Simulation summary

| compound | symmetry | case | functional | result |
|---|---|---|---|---|
| monoclinic Gd₂Mo₃O₁₂ (gadolinium molybdate) | C2/c | (010) face | r2SCAN+U | E_vac − E_VBM 7.95 eV |
| orthorhombic Ba₄O₁₀Ti₃ | Fmm2 | (010) face | r2SCAN+rVV10 | E_vac − E_VBM 3.34 eV |
| SiTe | R-3m | (0001) surface | r2SCAN+rVV10 | E_vac − EF 3.88 eV |
| MgZr2Ag | P4/mmm | (101) surface | r²SCAN | specific surface energy 1.50 J/m² |
| SiP | R3m | - | r²SCAN | shear modulus of elasticity 24 GPa; elastic modulus (E) 58 GPa |
| C3N3F3 | C2/c | - | r2SCAN+D4 | formation energy -0.68 eV/atom |
| Sc4Pt7Si2 | Pbam | - | r²SCAN | formation energy -1.26 eV/atom |
| monoclinic C₃N₄Ti₈ | C2/m | - | r²SCAN | volumetric mass density 5.08 g/cm^3; formation energy ΔEcp relative to the most competing phases 26 meV/atom; atomisation energy per atom 6.80 eV/atom; electronic density of states at the Fermi level N(EF) 0.26 per eV per atom |